Computed values

BI + F⁺ dissociation channel of isolated BFI⁺ by ωB97M-V//ωB97X-D3(BJ) (remark: not checked against measurements) => 0 K dissociation energy 15.72 eV
ZB indium arsenide, Cr atom occupying an In lattice site, with the pure elements as reservoirs by HSE06 (remark: a hybrid suits this metal reservoir poorly; not checked against measurements) => formation energy with the Fermi level at midgap 1.25 eV, lowest-formation-energy charge state at midgap 0.00 e, ΔE$_{f}$(q = +1) with the Fermi energy at the VBM 1.23 eV, ΔE$_{f}$(q = 0) with the Fermi energy at the VBM 1.25 eV